{"formula": "Al(CH3)3 on Ru(0001) with 1.3 hfac nm⁻² preadsorbed", "case": "1.59 nm² cell, hfac: hexafluoroacetylacetonate", "xc": "optB88-vdW//rev-vdW-DF2", "remark": "the same calculation in rev-vdW-DF2 missed its lab check on clean surfaces; an adsorbed state may be short-lived", "adsorption energy (negative if bound) [eV]": -1.92}
{"formula": "indium gallium oxide (amorphous, 1 In per 5 Ga)", "case": "O atom (bonded to 3 Ga; 3.68 Å from the defect) at interstitial H (charge -1; as a hydroxyl; nearest metals Ga at 2.5 Å, Ga at 2.6 Å, Ga at 2.8 Å, Ga at 3.0 Å and Ga at 3.2 Å)", "xc": "HSE06 on r2SCAN geometries", "remark": "such values missed their lab check; a learned potential made the glass; metals trap two of the electrons, and in HSE06 such forms are almost never as stable as charge +1; includes a lasting rearrangement of the glass", "quadrupole coupling C_Q of ¹⁷O [MHz]": 4.93}
{"formula": "β-gallium sesquioxide", "sg": "C2/m, no. 12", "case": "complex formed by a germanium atom occupying a gallium lattice site and a calcium atom occupying a gallium lattice site (GeGa–CaGa), +1 charge state, spin-1/2, at Ga sites with 4 and 6 O neighbors at average distances of 1.84 and 2.00 Å respectively, near-C1 symmetry", "xc": "PBEsol on HSE06 geometries", "net spin on all the Ca atoms [electrons]": 0.00, "net spin on all the Ga atoms [electrons]": -0.01, "net spin on all the Ge atoms [electrons]": 0.00, "net spin on all the O atoms [electrons]": 1.01}
{"formula": "amorphous In-Ga-Zn oxide (In:Ga:Zn = 3:1:2)", "case": "Ga atom (neighbours O at 1.86, 1.91, 1.98 and 2.13 Å; H at 1.66 Å; nearest metal Zn at 3.15 Å; 1.66 Å from the defect) at an O vacancy holding two H (charge 0; as two H on metals; the missing O was bonded to 2 In, 1 Ga and 1 Zn; nearest metals In at 2.0 Å, In at 2.2 Å, Ga at 2.3 Å, Zn at 2.8 Å and Ga at 3.3 Å)", "xc": "HSE06 on r2SCAN geometries", "remark": "such values missed their lab check; a learned potential made the glass; includes a lasting rearrangement of the glass", "quadrupole coupling C_Q of ⁷¹Ga [MHz]": 13.5, "field-gradient asymmetry η": 0.56}
{"formula": "zinc monoxide", "sg": "P6_3mc, no. 186", "case": "wurtzite, [0001] tension at a fixed hydrostatic pressure of 4 GPa, other stress components relaxed, stress and strain relative to the hydrostatic state", "xc": "r2SCAN", "volume change (at 1% tensile strain) [%]": 0.3, "volume change (at 2.5% tensile strain) [%]": 0.7, "volume change (at 5% tensile strain) [%]": 1.3, "volume change (at 7.5% tensile strain) [%]": 2.0, "volume change (at 10% tensile strain) [%]": 3.0, "volume change (at 12.5% tensile strain) [%]": 3.8}
{"formula": "beta-trisilicon tetranitride", "case": "zinc atom occupying a silicon lattice site (ZnSi), 1×10^20 uncharged defects per cm³, each with 2 unpaired electrons, mean over directions", "xc": "HSE06 (partly with r2SCAN force constants) + T-matrix and Boltzmann transport", "remark": "the same calculation in r2SCAN missed its lab check; leaves out scattering by the defect's spin or reorientation; may not be converged in the phonon mesh; this method makes the pure crystal's conductivity far too high; a defect's relative effect may be much too large; the force constants are rough", "reduction of the lattice thermal conductivity at 300 K [%]": 68}
{"formula": "bare CoSi2(111), ending in a Si-Co-Si trilayer", "case": "ordered monolayer of the carboxylic acid C9H18O2 (R-COOH → RCOO* + ½ H2, R = octyl)", "xc": "optB88-vdW on rev-vdW-DF2 geometries", "remark": "not checked against measurements; a small difference, which magnifies errors; at one density or more, includes a rearrangement of the surface", "reaction energy per added molecule (on going from 4.10 to 5.47 per nm², negative if favourable) [eV]": 1.3}
{"formula": "Ga vacancy with added 3 H near the interface of Si3N4 on the polar faces of Al0.25Ga0.75N", "case": "interface 1: metal-face Al0.25Ga0.75N(0001)/Si3N4, 3.2 Å into Al0.25Ga0.75N", "xc": "r2SCAN", "remark": "one site in one model; the defect moves or rebonds away from this site; not checked against measurements", "binding energy (positive if bound) relative to 3 free H atoms (Fermi level at the VBM of Al0.25Ga0.75N) [eV]": 13.02}
{"formula": "indium gallium oxide (amorphous, 1 In per 1 Ga)", "case": "O atom (bonded to 3 In; 3.00 Å from the defect) at an O vacancy (charge +2; the missing O was bonded to 3 In and 1 Ga; nearest metals In at 2.4 Å, In at 2.4 Å, Ga at 2.5 Å, In at 2.6 Å and Ga at 3.1 Å)", "xc": "r2SCAN", "remark": "not checked against measurements; a learned potential made the glass; includes a lasting rearrangement of the glass; without the cell's charged background, about 0.2 eV higher per unit of positive charge; with the core hole its sign may differ", "initial-state O 1s binding-energy shift (relative to its element's mean in the defect-free film) [eV]": -0.39, "initial-state O 1s binding-energy shift (relative to the same atom without the defect) [eV]": 0.01}
{"formula": "indium zinc oxide (amorphous, 5 In per 1 Zn)", "case": "In atom (bonded to 6 O; to 5 O without the defect; 2.74 Å from the defect) at interstitial H (charge -1; as a hydroxyl; nearest metals In at 2.7 Å, In at 2.7 Å, In at 2.9 Å, In at 3.3 Å and In at 3.3 Å)", "xc": "r2SCAN", "remark": "not checked against measurements; a learned potential made the glass; metals trap two of the electrons, and in HSE06 such forms are almost never as stable as charge +1; includes a lasting rearrangement of the glass; without the cell's charged background, about 0.2 eV higher per unit of positive charge; with the core hole its sign may differ", "initial-state In 1s binding-energy shift (relative to its element's mean in the defect-free film) [eV]": -0.29, "initial-state In 1s binding-energy shift (relative to the same atom without the defect) [eV]": -0.18}
{"formula": "Pt occupying a lattice site of Si with additional H near the interface between a film of Si4O5N2 and its Si(001) substrate", "case": "3.4 Å from interface 1 on the Si side", "xc": "HSE06", "remark": "one site in one model; not checked against measurements", "binding energy (positive if bound) relative to a free H atom (Fermi level at the CBM of Si) [eV]": 2.53}
{"formula": "the gas-phase dissociation SiCl4(NHMe2) → SiCl3(NHMe2) + Cl", "xc": "CCSD(T)//ωB97X-D3(BJ)", "remark": "not checked against measurements", "bond dissociation energy at 0 K [eV]": 4.25}